[DFT-LDA] Sn3Te4 [#14] (remark: doubtful: it includes the strain energy of another functional's geometry): heat of formation = -0.1 eV/atom
[MS2] ZrCaSeO6 [#149], lattice fixed to that of CaZrTeO6: calculated bandgap energy = 2.2 eV